Computed values

1. native oxide of Co metal (wurtzite CoO(0001) model, 5.7 bridging OH groups per nm²), reaction C2H3O2* + H2 → AcOH + H* at a full inhibitor layer of acetic acid (bound by AcOH + OH* → C2H3O2* + H2O; 5.7 per nm²), cell footprint 1.40 nm², gas pressure set to 10 Pa: transition-state theory on optB88-vdW//r2SCAN+rVV10 (remark: r2SCAN+rVV10 missed its lab check on layers' densities and losses; a higher saddle may lie on the way; the saddle may be that of another motion; the top comes before the co-reactant splits; this method nearly closes the oxide's gap) activation energy for reaction out of the adsorbed state from the Arrhenius equation at 250 °C 0.94 eV, log10 of the surface reaction rate constant relative to the adsorbed state, k in s⁻¹, T = 250 °C 2.9, log10 of the backward rate constant (s⁻¹) at 250 °C 10.5, log10 of the reaction probability at 250 °C -14.8
2. a-SiO₂ with a surface OH coverage of 4.1 per nm², reaction OH* + FC6H4NH2 → C6H5FN* + H2O, cell footprint 1.45 nm², gas pressure set to 10 Pa: transition-state theory on HSE06-D3(BJ)//r2SCAN+rVV10 (remark: r2SCAN+rVV10 missed its lab check on sticking probabilities; one patch of a glass that a learned potential made; the slab has a lower form) activation energy for reaction out of the adsorbed state from the Arrhenius equation at 250 °C 1.58 eV, log10 of the surface reaction rate constant relative to the adsorbed state, k in s⁻¹, T = 250 °C -2.6, log10 of the backward rate constant (s⁻¹) at 250 °C 3.2, log10 of the reaction probability at 250 °C -10.1
3. bare TiSi₂ (C54) (001), reaction MoCl5 → MoCl4* + Cl* at a full inhibitor layer of acetylacetone (enol) (bound by Hacac → C5H7O2* + H*; 2.6 per nm²), cell footprint 1.57 nm², gas pressure set to 10 Pa: transition-state theory on r2SCAN+rVV10 (remark: not checked against measurements; an unconfirmed saddle; each molecule is taken to wait as the bound ion; the adsorbed precursor is ionized, so this holds only at about one per cell; the inhibitors move aside, over an unknown barrier; the slab has a lower form; with estimated vibrations) activation energy for reaction out of the adsorbed state from the Arrhenius equation at 400 °C 0.16 eV, log10 A (s⁻¹), reaction from the adsorbed state, 400 °C 10.7, log10 of the surface reaction rate constant relative to the adsorbed state, k in s⁻¹, T = 400 °C 9.5, base-10 logarithm of the per-site forward rate in s⁻¹ at 400 °C, assuming no reverse reaction 4.1
4. a-HfO₂ with a surface OH coverage of 6.7 per nm², reaction O-H* + MoO2Cl2 → O-MoO2Cl* + HCl at a full inhibitor layer of 3-hexyne (bound by hexyne + H* → C6H11*; 2.5 per nm²), cell footprint 1.19 nm², gas pressure set to 10 Pa: transition-state theory on rev-vdW-DF2//r2SCAN+rVV10 (remark: not checked against measurements; an unconfirmed saddle; one patch of a glass that a learned potential made; with estimated vibrations) activation energy for reaction out of the adsorbed state from the Arrhenius equation at 400 °C 0.62 eV, log10 of the surface reaction rate constant relative to the adsorbed state, k in s⁻¹, T = 400 °C 7.2, log10 of the reaction probability at 400 °C -7.9
5. AlN(0001), with NH2 on three in four of the top Al atoms and NH3 on the rest, reaction N-H* + MoO2Cl2 → N-MoO2Cl* + HCl, 1.00 nm² cell, gas at 10 Pa: transition-state theory on rev-vdW-DF2//r2SCAN+rVV10 (remark: this method missed its lab check on sticking probabilities; a higher saddle may lie on the way; a lower path may exist; includes a surface proton's move; other bonds change too; the polar slab has an unscreened field; the saddle may be that of another motion) activation energy for reaction out of the adsorbed state from the Arrhenius equation at 250 °C 0.68 eV, log10 of the surface reaction rate constant relative to the adsorbed state, k in s⁻¹, T = 250 °C 6.8
6. bare Cu(111), reaction CoCp2 → C10H9Co* + H* (by C-H scission; CoCp2 = bis(cyclopentadienyl)cobalt) at a full inhibitor layer of acetylacetone (enol) (bound by Hacac → C5H7O2* + ½ H2; 2.7 per nm²), 1.48 nm² cell, gas at 10 Pa: transition-state theory on optB88-vdW//r2SCAN+rVV10 (remark: not checked against measurements; the inhibitors move aside, over an unknown barrier; with estimated vibrations) activation energy for reaction out of the adsorbed state from the Arrhenius equation at 250 °C 1.68 eV, log10 of the surface reaction rate constant relative to the adsorbed state, k in s⁻¹, T = 250 °C -5.0, log10 of the backward rate constant (s⁻¹) at 250 °C 3.9, log10 of the reaction probability at 250 °C -13.8
7. a-Si₃N₄ with 4.3 NH₂/nm² and 4.3 NH/nm², reaction [C5H7O2]* + Hf(NEtMe)4 → NEtMe* + [C5H7O2]Hf(NEtMe)3 (Hf(NEtMe)4 = tetrakis(ethylmethylamido)hafnium) at a full inhibitor layer of acetylacetone (enol) (bound by Hacac + NH2* → C5H7O2* + NH3; 3.4 per nm²), cell footprint 1.16 nm², gas pressure set to 10 Pa: transition-state theory on r2SCAN+rVV10 (remark: not checked against measurements; from a constrained structure, not a true saddle; its edge-sharing tetrahedra may be unusually reactive; one patch of a glass that a learned potential made; other bonds change too; the slab has a lower form; with estimated vibrations) activation energy for reaction out of the adsorbed state from the Arrhenius equation at 250 °C 5.93 eV, log10 A (s⁻¹), reaction from the adsorbed state, 250 °C 13.1, log10 of the surface reaction rate constant relative to the adsorbed state, k in s⁻¹, T = 250 °C -44.0, log10 of the reaction probability at 250 °C -57.6
8. a-Al₂O₃ with a surface OH coverage of 7.2 per nm², reaction O-H* + Ru(EtCp)(NC4H4) → O-Ru(EtCp)* + pyrrole (Ru(EtCp)(NC4H4) = (ethylcyclopentadienyl)(pyrrolyl)ruthenium), cell footprint 1.11 nm², gas pressure set to 10 Pa: transition-state theory on rev-vdW-DF2//r2SCAN+rVV10 (remark: this method missed its lab check on sticking probabilities; a lower path may exist; one patch of a glass that a learned potential made; the slab has a lower form) activation energy for reaction out of the adsorbed state from the Arrhenius equation at 250 °C 1.78 eV, log10 of the surface reaction rate constant relative to the adsorbed state, k in s⁻¹, T = 250 °C -3.3, log10 of the backward rate constant (s⁻¹) at 250 °C 11.0, log10 of the reaction probability at 250 °C -5.9
9. clean tungsten (110) surface, reaction MoO2Cl2 → MoOCl2* + O* at a full inhibitor layer of 3-hexyne (bound by hexyne → C6H9* + ½ H2; 3.4 per nm²), cell footprint 1.48 nm², gas pressure set to 10 Pa: transition-state theory on optB88-vdW//r2SCAN+rVV10 (remark: not checked against measurements; from a constrained structure, not a true saddle; the top may be a constrained point on the way into the layer; with estimated vibrations) activation energy for reaction out of the adsorbed state from the Arrhenius equation at 400 °C 0.58 eV, log10 of the surface reaction rate constant relative to the adsorbed state, k in s⁻¹, T = 400 °C 7.7, log10 of the backward rate constant (s⁻¹) at 400 °C -7.3, log10 of the reaction probability at 400 °C -4.8
10. clean TiN(100), reaction [C4H4N]* + Ru(tmm)(CO)3 → [C4H4N]Ru(tmm)(CO)2* + CO (Ru(tmm)(CO)3 = tricarbonyl(trimethylenemethane)ruthenium) at a full inhibitor layer of pyrrole (bound by pyrrole → C4H4N* + ½ H2; 3.9 per nm²), less one molecule per cell,, cell footprint 1.78 nm², gas pressure set to 10 Pa: transition-state theory on optB88-vdW//r2SCAN+rVV10 (remark: not checked against measurements; an unconfirmed saddle; with estimated vibrations) activation energy for reaction out of the adsorbed state from the Arrhenius equation at 250 °C 1.69 eV, log10 of the surface reaction rate constant relative to the adsorbed state, k in s⁻¹, T = 250 °C -3.1, log10 of the backward rate constant (s⁻¹) at 250 °C 11.0, log10 of the reaction probability at 250 °C -9.3
11. clean ruthenium (0001) surface, reaction MoO2Cl2 → MoO2Cl* + Cl* at a full inhibitor layer of 3-hexyne (bound by hexyne → C6H9* + ½ H2; 3.2 per nm²), less one molecule per cell,, cell footprint 1.57 nm², gas pressure set to 10 Pa: transition-state theory on rev-vdW-DF2//r2SCAN+rVV10 (remark: not checked against measurements; from a constrained structure, not a true saddle; the top may be a constrained point on the way into the layer; with estimated vibrations) activation energy for reaction out of the adsorbed state from the Arrhenius equation at 400 °C 0.22 eV, log10 of the surface reaction rate constant relative to the adsorbed state, k in s⁻¹, T = 400 °C 11.0, log10 of the backward rate constant (s⁻¹) at 400 °C -1.4, log10 of the reaction probability at 400 °C -3.0
12. a-Ta₂O₅ with a surface OH coverage of 4.7 per nm², reaction O-H* + HfCp2Cl2 → O-Hf(C5H5)2Cl* + HCl (HfCp2Cl2 = dichlorobis(cyclopentadienyl)hafnium), cell footprint 1.27 nm², gas pressure set to 10 Pa: transition-state theory on ωB97M-V//r2SCAN+rVV10 (remark: r2SCAN+rVV10 missed its lab check on sticking probabilities; one patch of a glass that a learned potential made; the slab has a lower form; with estimated vibrations) activation energy for reaction out of the adsorbed state from the Arrhenius equation at 250 °C 0.73 eV, log10 of the surface reaction rate constant relative to the adsorbed state, k in s⁻¹, T = 250 °C 4.4, log10 of the backward rate constant (s⁻¹) at 250 °C 10.8, log10 of the reaction probability at 250 °C -0.1
13. clean molybdenum (110) surface, reaction Ru(chd)(CO)3 → Ru(CO)3* + chd* (Ru(chd)(CO)3 = tricarbonyl(1,3-cyclohexadiene)ruthenium), cell footprint 1.12 nm², gas pressure set to 10 Pa: transition-state theory on rev-vdW-DF2//r2SCAN+rVV10 (remark: this method missed its lab check on sticking probabilities; from a constrained structure, not a true saddle; with estimated vibrations) activation energy for reaction out of the adsorbed state from the Arrhenius equation at 250 °C 0.93 eV, log10 of the surface reaction rate constant relative to the adsorbed state, k in s⁻¹, T = 250 °C 4.1, log10 of the backward rate constant (s⁻¹) at 250 °C -0.6, log10 of the reaction probability at 250 °C 0.0
14. amorphous TiO2 with 4.1 OH per nm², reaction O-H* + Ru(EtCp)2 → O-Ru(EtCp)* + EtCpH (Ru(EtCp)2 = bis(ethylcyclopentadienyl)ruthenium) at a full inhibitor layer of acetylacetone (enol) (bound by Hacac + OH* → C5H7O2* + H2O; 2.0 per nm²), 1.46 nm² cell, gas at 10 Pa: transition-state theory on r2SCAN+rVV10 (remark: not checked against measurements; from a constrained structure, not a true saddle; one patch of a glass that a learned potential made; with estimated vibrations) activation energy for reaction out of the adsorbed state from the Arrhenius equation at 250 °C 3.14 eV, log10 A (s⁻¹), reaction from the adsorbed state, 250 °C 12.7, log10 of the surface reaction rate constant relative to the adsorbed state, k in s⁻¹, T = 250 °C -17.5, log10 of the backward rate constant (s⁻¹) at 250 °C 3.0, log10 of the reaction probability at 250 °C -26.0